[hybrid DFT (HSE06)] monoclinic SnGa₄O₇ (Pc, monoclinic): electron effective mass = 0.64 electron masses
[PET-OMat-S (machine-learned potential)] hexagonal NiZn₂Ga (P6₃/mmc, hexagonal): elastic constant C44 = 41.21 GPa, Poisson's ratio (Hill average) = 0.290, longitudinal speed of sound in a polycrystal = 4.775 km/s, transverse speed of sound in a polycrystal = 2.595 km/s, elastic Debye temperature = 355.4 K
[hybrid DFT (HSE06)] YbHg2P2 (P-3m1): formation energy = -0.41 eV per atom
[DFT (r2SCAN)] Ba2CaMoO6 (I4/m): formation energy = -2.99 eV per atom
[GAM] rhombohedral IrCo₂NiGa₄ (R3̄m, rhombohedral): formation energy = -0.56 eV per atom
[DFT (r2SCAN)] triclinic Zr₄ZnCdC (P1̄, triclinic): volume = 19.1 Å³ per atom
[LDA (VWN)] cubic Co₂Si (dicobalt silicide) (Fm3̄m, cubic): density of states within about 0.2 eV of the Fermi level = 1.535 states/eV per atom, mean Fermi velocity = 2.897 10⁵ m/s, spin polarisation near the Fermi level = -21.85 %, largest spin moment on one atom = 0.166 μB
[MACE-MPA-0 (machine-learned potential)] orthorhombic Ti₄Ru₃Al (Pmmm, orthorhombic): lowest optical phonon at the zone centre (negative if imaginary) = 77.13 cm⁻¹
[DFT (r2SCAN)] hexagonal TaPbSe₂ (P6₃/mmc, hexagonal): density = 9.241 g/cm³, mean distance to the nearest neighbour = 2.711 Å, lattice constant a = 3.468 Å, lattice constant c = 18.84 Å, mean distance from the Pb site to its 2 nearest neighbours = 3.063 Å
[QSGW] CdSc2SnO6 (R3), on the lattice of MgSc2SnO6: theoretical smallest direct gap = 5.798 eV
[DFT (LDA)] monoclinic Bi₂Si₂O₇ (C2/m, monoclinic): hole mass (harmonic mean over directions) = 0.866 m_e
[RPA@r²SCAN] cubic LiHfIrSi (F4̄3m, cubic): formation energy = -0.80 eV per atom